Computed values

crystal  case  theory  remark  result
InGaZnO4 in the amorphous state  O atom (neighbours Zn at 1.96 Å (which has 4 O), In at 2.15 Å (5 O), In at 2.16 Å (5 O), Zn at 2.36 Å (6 O); H at 2.26 Å; 2.26 Å from the defect) at interstitial H (charge 0; as H on metal; nearest metals Zn at 1.7 Å, Zn at 1.8 Å, In at 2.4 Å, Zn at 2.5 Å and In at 3.2 Å)  HSE06 on r²SCAN geometries  a learned potential made the glass; this form is never the stable one in HSE06  net s spin on the atom (in its PAW sphere) 0.005 electrons; net p spin on the atom (in its PAW sphere) 0.170 electrons
amorphous In-Ga-O with In:Ga = 1:2  Ga atom (neighbours O at 1.81, 1.84, 1.88 and 1.89 Å; nearest metal In at 3.01 Å; 1.97 Å from the defect) at an O vacancy (charge +1; the missing O was bonded to 3 Ga; nearest metals Ga at 1.9 Å, Ga at 2.0 Å, Ga at 2.5 Å, In at 3.2 Å and Ga at 3.3 Å)  LAK on r²SCAN geometries  a learned potential made the glass; it may ionize in a larger cell; this form is never the stable one in HSE06  net s spin on the atom (in its PAW sphere) 0.005 electrons; net p spin on the atom (in its PAW sphere) 0.004 electrons; net d spin on the atom (in its PAW sphere) 0.004 electrons
amorphous In-Ga-Zn-O (In:Ga:Zn = 1:2:1)  Zn atom (neighbours O at 1.90, 1.96, 2.07 and 2.34 Å; nearest metal Ga at 3.04 Å; 2.32 Å from the defect) at an O vacancy (charge +1; the missing O was bonded to 1 In, 2 Ga and 1 Zn; nearest metals Ga at 1.8 Å, Zn at 2.3 Å, Ga at 2.4 Å, In at 2.5 Å and Ga at 3.6 Å)  r2SCAN meta-GGA  a learned potential made the glass; this form is never the stable one in HSE06  net s spin on the atom (in its PAW sphere) 0.005 electrons; net p spin on the atom (in its PAW sphere) 0.008 electrons; net d spin on the atom (in its PAW sphere) 0.006 electrons
amorphous Ga-Zn-O with Ga:Zn = 2:1  Ga atom (neighbours O at 1.86, 1.86, 1.89 and 1.99 Å; nearest metal Ga at 3.05 Å; 3.23 Å from the defect) at an O vacancy (charge +1; the missing O was bonded to 3 Ga; nearest metals Ga at 1.6 Å, Ga at 1.9 Å, Ga at 2.1 Å, Zn at 3.2 Å and Ga at 3.2 Å)  HSE06 on r²SCAN geometries  a learned potential made the glass; this form is never the stable one in HSE06  net s spin on the atom (in its PAW sphere) 0.003 electrons; net p spin on the atom (in its PAW sphere) 0.003 electrons; net d spin on the atom (in its PAW sphere) 0.001 electrons
amorphous In-Ga-Zn-O (In:Ga:Zn = 3:2:1)  O atom (neighbours Ga at 1.87 Å (which has 3 O), Zn at 1.91 Å (4 O), Zn at 1.98 Å (4 O), In at 2.44 Å (6 O); 3.86 Å from the defect) at an O vacancy (charge +1; the missing O was bonded to 1 In and 2 Ga; nearest metals In at 2.1 Å, Ga at 2.2 Å, Ga at 2.4 Å, Ga at 3.2 Å and In at 3.8 Å)  LAK on r²SCAN geometries  a learned potential made the glass; this form is never the stable one in HSE06  net s spin on the atom (in its PAW sphere) 0.004 electrons; net p spin on the atom (in its PAW sphere) 0.047 electrons
amorphous In-Ga-Zn oxide (In:Ga:Zn = 1:3:2)  O atom (neighbours Ga at 1.84 Å (which has 3 O), Ga at 2.04 Å (4 O), Zn at 2.11 Å (5 O), In at 2.34 Å (5 O); 2.87 Å from the defect) at an O vacancy (charge +1; the missing O was bonded to 2 Ga and 1 Zn; nearest metals Ga at 1.8 Å, Ga at 1.8 Å, Zn at 2.1 Å, Ga at 2.9 Å and Zn at 3.5 Å)  r2SCAN meta-GGA  a learned potential made the glass; this form is never the stable one in HSE06  net s spin on the atom (in its PAW sphere) 0.004 electrons; net p spin on the atom (in its PAW sphere) 0.060 electrons
amorphous In-Ga-Zn-O (In:Ga:Zn = 1:4:1)  O atom (neighbours Ga at 1.87 Å (which has 4 O), Ga at 1.91 Å (4 O), Ga at 1.95 Å (4 O); 2.6 Å from the defect) at an O vacancy (charge +1; the missing O was bonded to 3 Ga; nearest metals Ga at 1.7 Å, Ga at 2.0 Å, Ga at 2.1 Å, Ga at 2.8 Å and Ga at 3.4 Å)  LAK on r²SCAN geometries  a learned potential made the glass; this form is never the stable one in HSE06  net s spin on the atom (in its PAW sphere) 0.005 electrons; net p spin on the atom (in its PAW sphere) 0.041 electrons
amorphous Ga-Zn-O with Ga:Zn = 1:2  Ga atom (neighbours O at 1.85, 1.85, 1.85 and 1.87 Å; nearest metal Ga at 2.73 Å; 4.3 Å from the defect) at an O vacancy (charge +1; the missing O was bonded to 1 Ga and 3 Zn; nearest metals Ga at 2.0 Å, Zn at 2.2 Å, Zn at 2.3 Å, Zn at 2.7 Å and Zn at 3.3 Å)  LAK on r²SCAN geometries  a learned potential made the glass; this form is never the stable one in HSE06  net s spin on the atom (in its PAW sphere) 0.002 electrons; net p spin on the atom (in its PAW sphere) -0.001 electrons; net d spin on the atom (in its PAW sphere) 0.002 electrons